Rb2TeO2F4, slab cut parallel to the (110) plane, approximately 10 Å in thickness, {10-10}-oriented with respect to the parent hexagonal axes / PBEsol / conduction band minimum below the vacuum level 2.66 eV
YScIn2N4 [P4mm], (1 1 0) slab, 11.7 Å thick layer / MS0 / conduction band minimum below the vacuum level 2.85 eV
SrZn2F6 [C2/m], (0 1 0) slab, 6.0 Å thick layer / N12 / conduction band minimum below the vacuum level 2.42 eV
MgPb2S2Se [P-3m1], (11-20) slab, 8.1 Å thick layer / LDA / conduction band minimum below the vacuum level 3.56 eV
RbScTe2 [P6_3/mmc], (11-20) slab, 4.3 Å thick layer / PBEsol / conduction band minimum below the vacuum level 3.14 eV
CsKC2 [Pnma], (010) surface, 8.8 Å film / SG4 / conduction band minimum below the vacuum level 0.75 eV
Cs2PdSb2 [Cmcm], (0 1 0) slab, 7.5 Å thick layer / HISS / conduction band minimum below the vacuum level 1.20 eV
Cs4TlCl5 [I4], (1 1 0) slab, 15.1 Å thick layer / LDA / conduction band minimum below the vacuum level 1.32 eV
KLiCu2Cl4 [I222], (0 0 1) slab, 4.0 Å thick layer / rev-vdW-DF2 (remark: doubtful: the result may owe much to the strain of another method's geometry) / conduction band minimum below the vacuum level 2.93 eV
cesium hexafluoroiodate(V) [R-3], (11-20) slab, 12.2 Å thick layer / HSE06 / conduction band minimum below the vacuum level 2.79 eV
K5AuCl4 [C2/m], (1 1 0) slab, 12.6 Å thick layer / LDA / conduction band minimum below the vacuum level 2.04 eV
CaZrP2 [R3m], (11-20) slab, 3.8 Å thick layer / r²SCAN+SOC / conduction band minimum below the vacuum level 3.64 eV
Hf2CN4 [P-3m1], (10-11) surface, 5.7 Å film / HSE06 / conduction band minimum below the vacuum level 2.33 eV
BiF3 [Pnma], (100) surface, 9.8 Å film / r²SCAN+D4 / conduction band minimum below the vacuum level 2.69 eV
θ-alumina [C2/m], (1 0 0) slab, 22.9 Å thick layer / LDA / conduction band minimum below the vacuum level 2.67 eV; vs experiment: Al2O3 (phase not stated): electron affinity 1 eV
silicon disulfide [Pna2_1], (1 1 0) slab, 13.9 Å thick layer / optB88-vdW / conduction band minimum below the vacuum level 5.35 eV